Simulation summary

Task: estimate the r2SCAN+rVV10 result for NH4In(C2O4)2·2H2O (P6222).
Answer: minimum hydrogen–oxygen bond distance d_min 0.97 Å, minimum nitrogen–hydrogen bond distance d_min 1.03 Å, minimum carbon–oxygen bond distance d_min 1.25 Å and minimum indium–oxygen bond distance d_min 2.19 Å

Task: estimate the r2SCAN+rVV10 result for C18H14N4O3 (P-1, triclinic).
Answer: minimum hydrogen–oxygen bond distance d_min 0.99 Å, minimum carbon–hydrogen bond distance d_min 1.08 Å, minimum carbon–nitrogen bond distance d_min 1.16 Å, minimum oxygen–nitrogen bond distance d_min 1.30 Å, minimum carbon–oxygen bond distance d_min 1.35 Å and C–C nearest-neighbor distance 1.37 Å